{"compound": "Hf2CN", "space_group": "Cm", "method": "SevenNet-l3i5 (machine-learned potential)", "mean atomic volume [Å^3/atom]": 12.1}
{"compound": "cubic lead(II) titanate", "method": "hybrid DFT (HSE06)", "calculated E_g [eV]": 2.75}
{"compound": "Ge3 Sn1", "space_group": "P3m1, no. 156", "system": "+0.5% biaxial strain parallel to (11-20)", "method": "SevenNet-l3i5 (machine-learned potential)", "strain energy per atom [meV per atom]": 0.337, "mean biaxial stress (tension positive) [GPa]": 0.403}
{"compound": "C1 Hf1 Mo1 N1", "space_group": "P3m1, no. 156", "method": "MACE-MPA-0 (machine-learned potential)", "bulk modulus B_0 [GPa]": 259}
{"compound": "Al1 Ga2 In1 Se6", "space_group": "R3, no. 146", "system": "uniaxially strained by -3% along [0001]", "method": "optB88-vdW", "remark": "doubtful: the k-mesh, or the interpolation on it, may be too coarse", "average DOS within approximately ±0.2 eV of the Fermi level [states/eV per atom]": 0.023}
{"compound": "Pb1 Pd2 Y2", "space_group": "P4/mbm, no. 127", "system": "constrained to the Lu2Pd2Pb lattice", "method": "DFT (r2SCAN)", "average DOS within approximately ±0.2 eV of the Fermi level [states/eV per atom]": 0.510}
{"compound": "Ge1 O7 Sc2 Si1", "space_group": "Cm, no. 8", "method": "DFT-PBEsol", "enthalpy of formation [eV/atom]": -2.93}
{"compound": "YGaAl2O6", "space_group": "Cm", "method": "DFT-PBEsol", "enthalpy of formation [eV/atom]": -2.86}
{"compound": "bismuth antimonate (BiSbO4)", "space_group": "P-4m2, no. 115", "method": "DFT-PBE", "average DOS within approximately ±0.2 eV of the Fermi level [states/eV per atom]": 0.261}
{"compound": "trigonal tellurium", "system": "-3% biaxial strain parallel to (0001)", "method": "PBEsol+D3", "frequency of the lowest Γ-point optical mode (negative values denote imaginary frequencies) [cm⁻¹]": 57.83}
{"compound": "Al2 La1 O6 Y1", "space_group": "R32, no. 155", "system": "+2.4% biaxial strain parallel to (0001), zero out-of-plane strain", "method": "PET-OMAD-S (machine-learned potential)", "strain energy per atom [meV per atom]": 17.82, "mean biaxial stress (tension positive) [GPa]": 10.76}
{"compound": "C2 N3 Nb4 Zr1", "space_group": "R3m, no. 160", "method": "DFT-PBEsol", "enthalpy of formation [eV/atom]": -1.11}